Calculated properties

ScPt2Si in Cmcm, r2SCAN structure, axes a < c < b by LAK -> ballistic conductance per unit area across the (001) plane 0.269 ×10¹⁵ S/m², ballistic conductance per unit area across the (100) plane 0.471 ×10¹⁵ S/m², ballistic conductance per unit area across the (010) plane 0.234 ×10¹⁵ S/m², ballistic conductance per unit area across the (110) plane 0.458 ×10¹⁵ S/m², ballistic conductance per unit area across the (101) plane 0.423 ×10¹⁵ S/m², ballistic conductance per unit area across the (011) plane 0.272 ×10¹⁵ S/m²
hexagonal zirconium in P63/mmc, shear displacement of 1/3[-12-10] across the (10-10) slip plane, ε_∥ = +2% (biaxial, in-plane, tension positive) by DFT-r2SCAN (remark: not checked against measurements) -> unstable stacking-fault energy, relaxed only along the normal 318 mJ/m², u_max/u_slip on the γ-line, with relaxation only perpendicular to the slip plane 0.37, theoretical shear strength from the maximum slope of the γ-surface slip path, with relaxation only perpendicular to the slip plane 4.23 GPa
HCS + H⁻ channel of DEA to gaseous H2CS by r2SCAN-D4//ωB97X-D3(BJ) (remark: not checked against measurements) -> minimum energy thermochemically required for the reaction at 0 K 3.05 eV
amorphous HfO2 with 6.7 OH groups/nm², surface O atom (bonded to 2 H and Hf; donating an H bond to O; 0.1 Å below the adsorbate-free surface's top heavy atom) beside reacted SiCl4 (split into Cl3Si (on O) and Cl (on Hf)), θ = 0.84 nm⁻² by r2SCAN+rVV10 (remark: one small patch, and a learned potential made the glass; other products may be lower) -> shortest O–H bond length 0.96 angstrom, largest bonded O–H distance 1.00 angstrom, bonded O–Hf distance 2.27 angstrom, H-to-acceptor separation in the H bond donated to oxygen 1.67 angstrom